Computed values

When a Si atom (bonded to 3 O at 1.61 to 1.62 Å and 1 Cl at 2.03 Å; bonded to the added Cl; 3.7 Å into the amorphous SiO2 from the interface) at an O dangling bond (backed by one Si) with Cl in place of the O (charge 0; 5.5 Å into the amorphous SiO2 from the interface) in a stack of SiO2 on Si(001) (model 3) is calculated with PBEsol ΔSCF on HSE06 geometries (remark: atoms' shifts narrowly missed their lab check; one small model of the interface; the frozen core made Si's shifts 12% too large in test molecules), the Si 2p BE shift vs. the same atom without the defect is 0.41 eV, the Si 2p ΔBE, initial-state part (with defect minus without, same atom) is 0.66 eV and the Si 2p ΔBE, final-state part (with defect minus without, same atom) is -0.25 eV.